| crystal | symmetry | method | result |
|---|---|---|---|
| Ho5NiPb3 | P63/mcm, #193 | DFT (r2SCAN) | bulk modulus K 65 GPa |
| Na3SrEu2Bi3 | Amm2 | r2SCAN+rVV10 shifted to the HSE06 gap | long-wavelength limit of the optical refractive index n∞ 3.13; ε_inf 9.77; index of refraction n for 589 nm light 3.49; birefringence Δn at long wavelengths 0.084; 589 nm birefringence 0.140; absorption threshold for vertical transitions at α = 1 μm⁻¹ 0.86 eV |
| Ba2Au3In | Fmmm, #69 | DFT (r2SCAN) | calculated Eg 0.00 eV |
| Ca3LaSn2 | Pmc21, #26 | DFT (r2SCAN) | total DOS at the Fermi energy calculated with SOC 0.43 per eV per atom |
| Sr2AgAu3Ga4 | P-4m2 | DFT (r2SCAN) | interband imaginary permittivity ε″ at 0.5 eV 112; interband imaginary permittivity ε″ at 0.75 eV 44; interband imaginary permittivity ε″ at 1 eV 29; interband imaginary permittivity ε″ at 1.25 eV 25; interband imaginary permittivity ε″ at 1.5 eV 22; interband imaginary permittivity ε″ at 2 eV 17 |
| ZrNiPtAl | F-43m, #216 | DFT (r2SCAN) | occupation n_4d per Zr atom 3.1; occupied Zr 4d band center relative to the Fermi level -3.33 eV; occupation n_3d per Ni atom 8.9; occupied Ni 3d band center relative to the Fermi level -1.84 eV; occupation n_5d per Pt atom 8.9; occupied Pt 5d band center relative to the Fermi level -4.41 eV |
| La3Zn2In | P4/mmm, #123 | DFT (r2SCAN) | Weiss constant θ 31 K |
| Zr3CAs | Cmcm, #63 | DFT (r2SCAN) | C11 303 GPa; C12 99.5 GPa; C13 93.0 GPa; C22 217 GPa; C23 112 GPa; C33 306 GPa |
| matlockite-type strontium bromide fluoride | - | DFT (r2SCAN) | Pugh ratio (K/G) 1.84; longitudinal sound velocity 3.94 km s⁻¹; S-wave velocity VS 2.21 km s⁻¹; Debye velocity 2.46 km s⁻¹; Debye temperature 261 K; κ_min 0.59 W/m-K |
| C12H8CuI2N2O4 | P21/c | r2SCAN+rVV10 | Pugh ratio (K/G) 2.43; longitudinal sound velocity 3.51 km s⁻¹; S-wave velocity VS 1.81 km s⁻¹; Debye velocity 2.02 km s⁻¹; Debye temperature 256 K; κ_min 0.71 W/m-K |
| K3LiZr2Te6 | C2/m, #12 | r2SCAN+rVV10 | nearest-neighbour bond length d(Zr–Te) 2.92 Å; nearest-neighbour bond length d(Li–Te) 3.02 Å; nearest-neighbour bond length d(K–Te) 3.40 Å |
| Cu3MoS4 | P-43m | DFT (r2SCAN) | PDOS(EF) of copper 3d orbitals per eV per atom of Cu 0.28; PDOS(EF) of molybdenum 4d orbitals per eV per atom of Mo 2.53; PDOS(EF) of sulfur 3p orbitals per eV per atom of S 0.44 |